Calculated properties

Task: estimate the HSE06 on r2SCAN geometries result for an In atom (bonded to 4 O; 3.54 Å from the defect) at an O vacancy (charge 0; the missing O was bonded to 1 In, 1 Ga and 2 Zn; nearest metals Ga at 1.6 Å, Zn at 1.8 Å, In at 2.2 Å, Zn at 2.6 Å and Ga at 3.5 Å) in InGaZnO$_{4}$ in a low-density amorphous state at 5.53 g/cm³ (remark: such values missed their lab check, which had only other elements; a learned potential made the glass).
Answer: quadrupole coupling C_Q of ¹¹⁵In -193 MHz